- Hg2Cd2S3Se [Pmm2]: CAM-B3LYP theoretical smallest direct gap 3.546 eV, median energy of the optical transitions 8.766 eV
- Zr4GaB [P4/mcc], at 2.5 GPa: PBEsol volume 17 Å³ per atom
- BaCaAg2As2 [P-3m1], +0.75% uniaxial strain along [11-20]: r2SCAN0 theoretical band gap 1.4 eV
- Al2CuNi [P4/mmm], +1% biaxial strain in the (001) plane: optB88-vdW density of states within about 0.2 eV of the Fermi level 0.242 states/eV per atom, mean Fermi velocity 9.159 10⁵ m/s, energy relative to the unstrained cell 1.233 meV/atom, mean in-plane stress, positive in tension 1.563 GPa
- GaAl2Mg [I-4m2]: MACE-MPA-0 (machine-learned potential) formation energy 0.0 eV per atom
- BeHg2SeTe2 [P3m1]: PET-OMat-S (machine-learned potential) lowest optical phonon at the zone centre (negative if imaginary) 20.82 cm⁻¹
- AlB2N3 [P6_3mc]: HSE06+BSE binding energy of the lowest direct exciton 0.501 eV, energy of the lowest bright exciton 6.064 eV, onset of strong absorption (10 per μm) 5.892 eV, reflectance at 589 nm 13.70 %, refractive index at 589 nm 2.175
- ordered In0.6Ga0.4Sb [C2]: SevenNet-l3i5 (machine-learned potential) lowest optical phonon at the zone centre (negative if imaginary) 43.95 cm⁻¹